Computed values

According to PBE0, trigonal Ba2BrH3 (space group P-3m1) (+3% shear strain between [11-20] and [1-100]) has a theoretical smallest direct gap of 4.106 eV.
According to r²SCAN, tetragonal HfInS (space group P4/nmm) has a product of resistivity and electron mean free path along the c direction of 48.75 10⁻¹⁶ Ω m².
At the PET-OMAD-S (machine-learned potential) level, tetragonal AlGaNP (space group P-4m2) shows a C44 of 76.15 GPa, an isotropic Poisson ratio (VRH) of 0.274, a Vickers hardness (empirical model) of 9.546 GPa, a polycrystalline P-wave velocity of 7.214 km s⁻¹, a transverse sound velocity vt of the polycrystalline aggregate of 4.025 km s⁻¹ and an elastic-constant Debye temperature TD of 540.1 K.
At the r²SCAN level, monoclinic As2NbP2W (space group Cm) shows a ρ of 8.195 g/cm3, an average nearest-neighbor distance ⟨dNN⟩ of 2.494 Å, a length of lattice vector a of 8.945 Å, a cell parameter along the b axis of 3.316 Å, a c of 7.647 Å and a β (conventional cell) of 119.2 °.